DFT results

Calculations on tetragonal CsAg₂Cd₄ (#140) with r²SCAN+rVV10 yield a bulk modulus of 45 GPa.